DFT results

r2SCAN gives CsRbAl2As2O7 (Imm2) a splitting of the top two valence bands of 0.50 eV.
r2SCAN gives CaRuGe3 (I4mm, tetragonal) a (ρλ)_max (worst transport axis) of 17.5 ×10⁻¹⁶ Ω m².